DFT results

Compound & Symmetry & Case & Theory & Remark & Result \\
\hline
low-density amorphous InGaZnO4 (4.75 g/cm³) & - & H atom (of a hydroxyl; nearest O at 0.979 and 1.98 Å; its O has In at 2.12 Å (which has 5 O), In at 2.40 Å (5 O)) at interstitial H (charge +1; as a hydroxyl; nearest metals In at 2.6 Å, In at 2.6 Å, In at 3.0 Å, Ga at 3.0 Å and Zn at 3.3 Å) & LAK on r²SCAN geometries & such values missed their lab check, which had only other elements; a learned potential made the glass & quadrupole coupling C_Q of ²H 0.255 MHz; field-gradient asymmetry η 0.05 \\
gas-phase dissociation Mo(tBu)Cl5⁺ (rearranged) → MoCl5⁺ + tBu & - & - & ωB97M-V//ωB97X-D3(BJ) & not checked against measurements & dissociation energy at 0 K 3.42 eV \\
silylated SiO2 (α-cristobalite, (101) face) with 2.4 –OSi(CH₃)₃ and 2.4 residual OH per nm² & - & surface C atom (bonded to 3 H, and to C of the adsorbate; 0.1 Å below the adsorbate-free surface's top heavy atom) beside reacted MeCHO (turned into C3H7O (with CH3 from the slab, on Si)), adsorbed at a surface density of 0.61 × 10¹⁴ per cm² & r²SCAN ΔSCF on r²SCAN+rVV10 geometries & its lab check passed, but had no case like this; one of several forms of this termination; other products may be lower & core-level C 1s binding energy (from the vacuum level of the adsorbate-free surface, calibrated to one measured line) 289.68 eV \\
Hf0.5Zr0.5O2/SiO2 on Si(001) & - & mean line of the regular Zr atoms inside the amorphous Hf0.5Zr0.5O2 in a stack & PBEsol on HSE06 geometries & one small model of the interface & standard deviation over atoms of the initial-state Zr 3d shift 0.20 eV \\
isolated system of one neutral arsenic atom and one neutral niobium atom & - & energies in the center-of-mass system, classical scattering by the repulsive branch of the lowest state identified & scalar-relativistic PBE0 & not checked against measurements & momentum-transfer cross section (at 100 eV) 4.50 Å²; momentum-transfer cross section (at 300 eV) 2.78 Å²; momentum-transfer cross section (at 1000 eV) 1.48 Å²; momentum-transfer cross section (at 3000 eV) 0.796 Å² \\
SiO2/4H-SiC stack with (0001) and (000-1) interfaces (model 4) & - & Si vacancy (charge -3; spin moment 1 μB; 3.9 Å into the 4H-SiC from the interface at the C face (000-1) of 4H-SiC; nearest its centre are C at 2.0 Å, C at 2.1 Å and C at 2.1 Å) in a stack & PBEsol on HSE06 geometries & atoms' shifts narrowly missed their lab check; one small model of the interface & initial-state Si 2p binding-energy shift caused by the defect (mean over 2 atoms 3.1 Å from the defect's centre, the 3rd highest in value of 3 sorts there) -1.60 eV; initial-state Si 2p binding-energy shift caused by the defect (mean over 2 atoms 3.1 Å from the defect's centre, the 2nd highest in value of 3 sorts there) -1.46 eV; initial-state Si 2p binding-energy shift caused by the defect (mean over 2 atoms 3.1 Å from the defect's centre, the highest in value of 3 sorts there) -1.25 eV; initial-state C 1s binding-energy shift caused by the defect (one atom 3.3 Å from the defect's centre) -1.44 eV \\
gaseous NbCl3 & - & 10 Pa partial pressure, N2 buffer gas at 100 Pa & unimolecular rate theory on ωB97M(2)//PBE0-D3(BJ) & the same calculation in ωB97M-V missed its lab check on main-group rates & log10 of an upper bound on the total one-step unimolecular decomposition rate in s⁻¹ (100 °C) -43.3; log10 of an upper bound on the total one-step unimolecular decomposition rate in s⁻¹ (200 °C) -31.4; log10 of an upper bound on the total one-step unimolecular decomposition rate in s⁻¹ (300 °C) -23.8; log10 of an upper bound on the total one-step unimolecular decomposition rate in s⁻¹ (400 °C) -18.5 \\
isolated system of one neutral lithium atom and one neutral antimony atom & - & collision: head-on, energy: CM frame, electronic state: lowest found & scalar-relativistic LDA & not checked against measurements & distance of closest approach (at 1000 eV) 0.334 Å; distance of closest approach (at 3000 eV) 0.2019 Å \\
adsorbate-free HfN(100) & - & recoil ejection of N from the surface, N knocked outward at 0° to the surface normal, no atom higher, 5 N-Hf bonds to the substrate, 0.82 nm² supercell at 0 K & r²SCAN molecular dynamics & not checked against measurements; from the kinematics of one elastic head-on hit from behind, so not a sputtering threshold & minimum He ion energy to give the threshold recoil 12.9 eV; minimum Ne ion energy to give the threshold recoil 9.23 eV; minimum Ar ion energy to give the threshold recoil 11.6 eV; minimum Kr ion energy to give the threshold recoil 18.2 eV; minimum Xe ion energy to give the threshold recoil 25.6 eV; minimum electron energy to give the threshold recoil 54.2 keV \\
amorphous Si3N4 with 4.3 NH2 and 4.3 NH per nm² & - & reaction Mo(CO)6 → MoC6O6(NH2)* (in which the surface's Si-N bond parts, with what it took from the surface in brackets) at a full inhibitor layer of methanesulfonic acid (bound by MeSO3H + NH2* → CH3SO3* + NH3; 3.4 per nm²), less one molecule per cell,, 1.16 nm² cell & r²SCAN+rVV10 & one patch of a glass that a learned potential made; the slab has a lower form & reacting O-Si distance at the transition state 2.03 Å; reacting C-N distance at the transition state 1.45 Å; reacting Si-N distance at the transition state 1.99 Å \\
aqueous species Mn(NH3)4(H2O)2³⁺ & - & spin quintet, in an octahedral ligand field & B3LYP-D4/C-PCM with 12 explicit outer waters & - & mean bond length from Mn to ammonia 2.044 Å; mean bond length from Mn to water 2.235 Å; number of hydrogen bonds donated to the outer waters 12; number of hydrogen bonds accepted from the outer waters 1 \\
a-Al2O3 with an OH site density of 7.2 sites/nm² & - & reaction O-H* + MoOF4 → O-MoOF3* + HF at a full inhibitor layer of acetylacetone (enol) (bound by Hacac + OH* → C5H7O2* + H2O; 3.6 per nm²), less one molecule per cell,, cell footprint 1.11 nm² & rev-vdW-DF2//r²SCAN+rVV10 & not checked against measurements; one patch of a glass that a learned potential made; the slab has a lower form & reaction energy (from the separated reactants to the adsorbed products) -1.14 eV; reaction energy (from the separated reactants to the separated products) -0.75 eV \\
Al2O3/Al0.25Ga0.75N(0001) stack & - & O atom (bonded to 3 Al at 1.77 to 2.01 Å; 4.5 Å from the defect's centre; 5.1 Å into the amorphous Al2O3 from the interface at the N face (000-1) of Al0.25Ga0.75N) at an O vacancy (charge +2; 3.2 Å into the amorphous Al2O3 from the interface at the N face (000-1) of Al0.25Ga0.75N) in a stack & DFT-HSE06 & one small model of the interface; the glass has partly ordered; includes a wider rearrangement of the stack; atoms move off their sites & intrinsic-atomic-orbital (IAO) charge of O (ground state) -0.90 e \\
amorphous In-Ga oxide (In:Ga = 1:2) & - & In atom (neighbours O at 2.06, 2.10, 2.18, 2.23, 2.32 and 2.33 Å; nearest metal Ga at 2.98 Å; 5.95 Å from the defect) at an O vacancy (charge +1; the missing O was bonded to 4 Ga; nearest metals Ga at 1.9 Å, Ga at 2.3 Å, Ga at 2.3 Å, Ga at 2.4 Å and Ga at 3.2 Å) & HSE06 on r²SCAN geometries & a learned potential made the glass; this form is never the stable one in HSE06 & net s spin on the atom (in its PAW sphere) 0.001 electrons; net p spin on the atom (in its PAW sphere) 0.001 electrons; net d spin on the atom (in its PAW sphere) 0.001 electrons \\
CsCl-type LiAg & No. 221 & r2SCAN lattice parameters and atomic positions & LAK & - & ballistic conductance per area (across the (001) plane) 0.787 ×10¹⁵ S/m²; ballistic conductance per area (across the (110) plane) 0.759 ×10¹⁵ S/m²; ballistic conductance per area (across the (111) plane) 0.821 ×10¹⁵ S/m² \\
gaseous SnCp(OH) & - & name: (cyclopentadienyl)(hydroxo)tin & ωB97X-D3(BJ) & - & zero-point energy 2.621 eV \\
amorphous Si2N2O with 1.7 NH2, 3.4 OH and 3.4 NH per nm² & - & reaction O-H* + Ru(EtCp)2 → O-Ru(EtCp)* + EtCpH (Ru(EtCp)2 = bis(ethylcyclopentadienyl)ruthenium), 1.18 nm² cell & rev-vdW-DF2//r²SCAN+rVV10 & not checked against measurements; its edge-sharing tetrahedra may be unusually reactive; one patch of a glass that a learned potential made; the slab has a lower form & reaction energy (from the separated reactants to the adsorbed products) 0.54 eV; reaction energy (from the separated reactants to the separated products) 2.08 eV; reaction energy (from the separated reactants to the separated products, with the surface annealed) 2.01 eV; desorption energy of the gaseous product 1.54 eV \\
diamond (C) & - & Pb at a substitutional site (Pb_{C}) & DFT-HSE06 & not converged with the cell's size & zero phonon line (electron capture at charge +1) 5.07 eV; relaxation energy (electron capture at charge +1) 0.18 eV; mean phonon energy (electron capture at charge +1) 143 meV; lower bound on the Huang Rhys factor (electron capture at charge +1) 1.3; classical barrier to nonradiative capture (electron capture at charge +1) 32.40 eV; emission peak if radiative (electron capture at charge +1) 4.88 eV \\
amorphous In-Ga-Zn oxide (In:Ga:Zn = 1:1:2) & - & Zn atom (bonded to 4 O at 1.96 to 2.11 Å), defect-free, quenched sample 6 & DFT-r2SCAN & such values missed their lab check; a learned potential made the glass & quadrupole coupling C_Q of ⁶⁷Zn 25.9 MHz; field-gradient asymmetry η 0.40 \\
Ta(NtBu)(NEt2)3 adsorbed on 4H-SiC(0001), with one OH on each top Si atom & - & coverage 0.56 per nm², intact & r²SCAN+rVV10 & not checked against measurements; an idealized termination & adsorption energy (negative if bound) -0.99 eV \\
decomposition of surface-bound NBN to surface-bound BN and nitrogen adatom on Mo(321) & - & - & r²SCAN+rVV10//rev-vdW-DF2 & the same calculation in rev-vdW-DF2 missed its lab check & activation barrier from the adsorbed reactant 0.96 eV \\
pristine RuAl (110) facet & - & surface Ru atom (bonded to 6 Al and 4 Ru, and to O of the adsorbate; level with the adsorbate-free surface's top heavy atom) beside intact adsorbed Si(OEt)4, adsorbed at a surface density of 1.00 × 10¹⁴ per cm² & PBEsol ΔSCF on r²SCAN+rVV10 geometries & its lab check passed, but had no case like this; at best metastable, as a reacted form is lower & core-level Ru 3d5/2 binding-energy shift (relative to the substrate's own line) 0.06 eV \\
CO adlayer on the Ir(111) surface & - & 1.03 nm² of surface per periodic cell & optB88-vdW//rev-vdW-DF2 & - & mean adsorption energy per adsorbate (negative if bound) (1.0 per nm²) -2.13 eV; mean adsorption energy per adsorbate (negative if bound) (3.9 per nm²) -2.13 eV; mean adsorption energy per adsorbate (negative if bound) (5.8 per nm²) -2.07 eV; mean adsorption energy per adsorbate (negative if bound) (7.8 per nm²) -2.00 eV; mean adsorption energy per adsorbate (negative if bound) (9.7 per nm²) -1.90 eV; mean adsorption energy per adsorbate (negative if bound) (11.6 per nm²) -1.76 eV \\
pristine MgO(100) after adsorption of 11.4 HCl/nm² & - & simulation cell with a 1.41 nm² cross-section parallel to the surface & r²SCAN+rVV10 & a rebuilt layer, which a real surface needn't reach; from a provisional projection & mean H-O ICOHP (added H bonded to 1 O) -9.52 eV; mean H-O bond order ICOBI (added H bonded to 1 O) 0.77 \\